{"formula": "InGaZnO4 in a low-density amorphous state at 4.75 g/cm³", "case": "O atom (bonded to 4 In; 2.72 Å from the defect) at an O vacancy holding one H (charge -1; as H on metal; the missing O was bonded to 3 In; nearest metals In at 2.0 Å, In at 2.6 Å, In at 2.9 Å, Zn at 3.1 Å and In at 3.6 Å)", "xc": "r2SCAN", "remark": "such values missed their lab check; a learned potential made the glass; metals trap two of the electrons, and in HSE06 such forms are almost never as stable as charge +1", "quadrupole coupling C_Q of ¹⁷O [MHz]": -2.33, "field-gradient asymmetry η": 0.65}
{"formula": "a-HfO2 functionalized with OH at 6.7 groups/nm²", "case": "Sn atom (bonded to 4 N, and to O of the surface) of intact adsorbed Sn(NMe2)4, coverage 0.84 per nm²", "xc": "r²SCAN ΔSCF on r²SCAN+rVV10 geometries", "remark": "not checked against measurements; one small patch, and a learned potential made the glass; at best metastable, as a reacted form is lower; a bond of the surface opens", "core-level Sn 3d5/2 binding-energy shift (relative to Sn bonded to 4 N in gaseous Sn(NMe2)4) [eV]": -0.41, "initial-state part of the Sn 3d5/2 shift (relative to Sn bonded to 4 N in gaseous Sn(NMe2)4) [eV]": 0.42, "final-state (screening) part of the Sn 3d5/2 shift (relative to Sn bonded to 4 N in gaseous Sn(NMe2)4) [eV]": -0.83}